DFT results

Compound	System	Functional	Remark	Result
amorphous InZnO_x (In/Zn = 1/3)	Zn atom (bonded to 4 O; 2.63 Å from the defect) at interstitial H (charge +1; as a hydroxyl; nearest metals Zn at 2.3 Å, Zn at 2.4 Å, Zn at 2.4 Å, Zn at 2.6 Å and Zn at 2.6 Å)	HSE06 on r2SCAN geometries	such values missed their lab check; a learned potential made the glass	QCC C_Q for Zn-67 10.9 MHz
amorphous GaZnO_x (Ga/Zn = 1/2)	Zn atom (bonded to 4 O; 2.51 Å from the defect) at interstitial H (charge -1; as a hydroxyl; nearest metals Zn at 2.4 Å, Ga at 2.5 Å, Zn at 2.5 Å, Zn at 2.5 Å and Ga at 3.0 Å)	DFT (r2SCAN)	such values missed their lab check; a learned potential made the glass; metals trap two of the electrons, and in HSE06 such forms are almost never as stable as charge +1	QCC C_Q for Zn-67 -15.6 MHz; asymmetry parameter η of the electric field gradient tensor 0.17